First-principles data

r2SCAN predicts that La2AgAl3 [Fmmm] has a reflectance (450 nm) of 50 %, a reflectance (550 nm) of 52 %, a reflectance (633 nm) of 51 % and a reflectance (650 nm) of 51 %.

r2SCAN+U gives BiU3O4 [P4/mmm] a reflectance (450 nm) of 24 %, a reflectance (550 nm) of 24 %, a reflectance (633 nm) of 26 % and a reflectance (650 nm) of 27 %.